Calculated properties

InPd2Se3 (P-3m1) | r2SCAN+rVV10 | ΔHf: -0.5 eV atom⁻¹
olivine-type Mg2S4Si | DFT (r2SCAN) | ΔHf: -1.3 eV atom⁻¹
Ca3(PO4)2 (R-3m) | DFT (r2SCAN) | ΔHf: -3.1 eV atom⁻¹; vs measured: Ca3(PO4)2 (phase not stated): formation enthalpy = -4120.8 kJ/mol, or -3.2853 eV/atom (single crystal, 298 K)
K3ZnH5 (I4/mcm) | DFT (r2SCAN) | ΔHf: -0.3 eV atom⁻¹
Ag8FeGe4Hg3O16 (Imm2) | DFT (r2SCAN) | ΔHf: -0.9 eV atom⁻¹
C4CoSc3 (Immm) | r2SCAN+rVV10 | ΔHf: -0.6 eV atom⁻¹
brownmillerite-type GaMnO5Sr2 | DFT (r2SCAN) | ΔHf: -2.6 eV atom⁻¹
Sc3Zr2N4 (C2/m) | DFT (r2SCAN) | ΔHf: -1.9 eV atom⁻¹
GeOPrZn (P4/nmm) | DFT (r2SCAN) | ΔHf: -1.6 eV atom⁻¹
ZrMnGe2 (P1), no spin | DFT (r2SCAN) | ΔHf: -0.3 eV atom⁻¹
thortveitite (scandium pyrosilicate) (C2/m) | r2SCAN+rVV10 | ΔHf: -3.5 eV atom⁻¹
Rh3Te2 (Cmcm) | r2SCAN+rVV10 | ΔHf: -0.3 eV atom⁻¹
Nb5InC2 (Immm) | DFT (r2SCAN) | ΔHf: -0.3 eV atom⁻¹
RbCuPtSe5 (P21/m) | r2SCAN+rVV10 | ΔHf: -0.5 eV atom⁻¹
B3Mo3Ni (Cmcm) | DFT (r2SCAN) | ΔHf: -0.5 eV atom⁻¹
Zn26GaS27 (F-43m) | DFT-PBEsol | ΔHf: -0.8 eV atom⁻¹